Calculated properties

| compound | space group | system | theory | remark | result | experimental value |
|---|---|---|---|---|---|---|
| TiO2-II(0 0 1) surface | - | 7.3 Å thin film | r²SCAN | - | E_surf 1.46 J/m^2 | TiO2 (rutile, P42/mnm): mean surface energy = 2.2 J/m² (calorimetry) |
| monoclinic Sb2SeTe2 | Pm, monoclinic | - | GGA-PBE | doubtful: the gap is so narrow that the bands may be inverted | orientationally averaged effective hole mass (harmonic average) 0.232 mₑ | - |
| CsFe2SiAs | I4mm | - | GGA-PBEsol | - | electronic density of states near the Fermi level (within about 0.4 eV) 0.812 states/eV per atom; spin polarisation near the Fermi level -62.36 %; largest atomic spin magnetic moment 1.333 μ_B | - |
| monoclinic TiTa2NbC4 (titanium tantalum niobium carbide) | P2/m, monoclinic | B(C) (next to 1 Nb, 3 Ta and 2 Ti), 6.25% B substitution | GGA-PBEsol | - | cell parameter a 5.413 Å; unit-cell parameter b 3.124 Å; unit cell dimension c 5.420 Å; doped-site bond distance d_avg, averaged over the 6 nearest neighbours 2.233 Å; change in cell volume per atom 0.533 % | - |